Relaxed structures from a DFT study of P on Si's site next to Ti on Si's site in SiC (P63mc); 4H polytype, on the quasi-cubic site of Si and the quasi-cubic site of Si

They can include metastable forms, forms that only their symmetry keeps from distorting, and reference structures, such as a clean host or a free molecule. Many lattices were held, and may come from another functional. Learned potentials proposed many of the starting structures, and made any amorphous part.

A supercell with the defect (80 C, 1 P, 78 Si and 1 Ti atoms, net moment 1 μB), relaxed in HSE06:
160
Lattice="-6.1558 10.6622 0 7.6948 -2.6655 -10.0772 -12.3116 -5.3311 0" pbc="T T T"
Si -0.013 -5.342 -10.075
Si -1.534 -2.671 -10.074
Si 1.547 -2.655 -10.073
Si 4.614 -2.632 -10.068
Si -1.515 2.69 -10.074
Si 0.008 5.324 -10.073
C -3.07 5.338 -8.258
C -6.154 -5.33 -8.188
C -3.074 -5.332 -8.188
C -7.696 -2.67 -8.184
C -4.615 -2.667 -8.186
C -1.534 -2.667 -8.185
C 1.538 -2.665 -8.19
C 4.619 -2.656 -8.184
C -9.235 0 -8.191
C -6.161 -0.007 -8.188
C -3.073 -0.005 -8.186
C -0.002 0.001 -8.189
C 3.078 0 -8.184
C -10.775 2.667 -8.186
C -7.695 2.665 -8.191
C -1.534 2.667 -8.187
C 1.543 2.665 -8.186
C -6.152 5.329 -8.189
C 0.003 5.334 -8.189
C -4.609 2.649 -8.098
Si -4.616 -6.217 -7.556
Si -6.155 -3.555 -7.556
Si -3.076 -3.555 -7.561
Si -0.002 -3.559 -7.556
Si -7.694 -0.889 -7.56
Si -4.618 -0.885 -7.562
Si -1.541 -0.891 -7.556
Si 1.535 -0.886 -7.559
Si -9.231 1.778 -7.562
Si -6.149 1.777 -7.555
Si 0.003 1.777 -7.557
Si 3.078 1.777 -7.554
Si -7.693 4.436 -7.56
Si -4.624 4.412 -7.574
Si -1.527 4.434 -7.567
Si 1.543 4.441 -7.557
Si -3.078 7.122 -7.568
Si 0.002 7.111 -7.556
Si 4.62 -0.88 -7.549
Si -3.083 1.776 -7.548
C -7.692 -6.217 -5.653
C -9.234 -3.554 -5.66
C -6.156 -3.557 -5.657
C -3.077 -3.554 -5.664
C -10.775 -0.889 -5.663
C -7.698 -0.888 -5.666
C -4.618 -0.883 -5.666
C -1.539 -0.891 -5.659
C 1.535 -0.891 -5.668
C -12.313 1.777 -5.665
C -9.235 1.776 -5.668
C 0.002 1.777 -5.661
C -10.775 4.445 -5.656
C -7.693 4.44 -5.663
C -1.546 4.446 -5.674
C -4.61 4.453 -5.671
C -6.159 7.108 -5.661
C -3.081 7.101 -5.679
C -6.168 1.769 -5.65
C -3.065 1.767 -5.647
Si -4.615 -2.657 -5.056
Si -4.616 2.663 -5.055
Si -6.152 -5.329 -5.014
Si -10.77 -2.665 -5.037
Si -7.694 -2.659 -5.045
Si -1.541 -2.665 -5.039
Si -9.233 0.002 -5.042
Si -6.16 0 -5.038
Si -3.075 -0.001 -5.036
Si -0.001 0 -5.04
Si 3.073 -0.001 -5.043
Si -10.769 2.664 -5.044
Si -7.696 2.663 -5.036
Si -1.537 2.664 -5.038
Si -9.23 5.331 -5.041
Si -6.152 5.331 -5.043
Si -3.081 5.331 -5.039
Si -0.001 5.333 -5.041
Si -4.62 7.995 -5.044
Si -1.542 7.994 -5.046
C -9.247 -5.337 -3.165
C -7.69 -2.651 -3.161
C -4.613 -2.65 -3.172
C -12.312 -0.001 -3.15
C -9.232 0.001 -3.154
C -0.004 0 -3.151
C -13.862 2.656 -3.165
C -10.766 2.659 -3.163
C -4.618 2.667 -3.156
C -9.229 5.332 -3.151
C -6.154 5.33 -3.152
C -3.079 5.328 -3.153
C -4.619 7.994 -3.153
C -10.769 -2.665 -3.146
C -6.156 -0.003 -3.141
C -3.078 0.001 -3.142
C -7.699 2.667 -3.145
C -1.536 2.669 -3.148
C -12.31 5.336 -3.095
C -7.699 7.997 -3.141
Si -10.776 -4.444 -2.518
Si -7.732 -4.422 -2.528
Si -12.307 -1.776 -2.517
Si -9.228 -1.771 -2.52
Si -6.145 -1.78 -2.536
Si -3.083 -1.771 -2.529
Si -13.853 0.883 -2.517
Si -10.769 0.886 -2.519
Si -7.697 0.89 -2.522
Si -4.618 0.895 -2.523
Si -1.538 0.892 -2.522
Si -12.312 3.513 -2.52
Si -15.389 3.553 -2.524
Si -9.241 3.557 -2.522
Si -6.156 3.554 -2.522
Si -3.079 3.552 -2.522
Si -7.688 6.217 -2.518
Si -4.614 6.217 -2.521
Si -10.742 6.255 -2.524
Si -6.156 8.887 -2.522
C -12.319 3.35 -0.678
C -13.994 6.3 -0.692
C -10.62 6.399 -0.656
C -10.802 -4.447 -0.623
C -12.306 -1.781 -0.622
C -9.222 -1.759 -0.623
C -6.091 -1.804 -0.605
C -13.869 0.85 -0.622
C -10.753 0.859 -0.622
C -7.689 0.883 -0.623
C -4.619 0.896 -0.623
C -1.546 0.89 -0.624
C -3.083 3.542 -0.624
C -15.394 3.551 -0.628
C -9.249 3.569 -0.624
C -6.156 3.556 -0.623
C -7.665 6.22 -0.621
C -4.609 6.217 -0.624
C -9.264 8.906 -0.597
C -6.167 8.889 -0.625
Ti -12.316 5.289 -0.128
Si -10.766 -2.67 -0.004
Si -12.31 -0.007 -0.002
Si -0.012 0.002 0.001
Si -13.867 2.623 -0.004
Si -10.774 2.63 -0.003
Si -7.7 2.671 -0.003
Si -4.621 2.668 0.001
Si -1.538 2.667 -0.002
Si -15.41 5.338 -0.008
Si -6.141 5.33 0.001
Si -3.083 5.313 0
P -10.734 8.02 -0.01
Si -4.619 7.995 -0.004
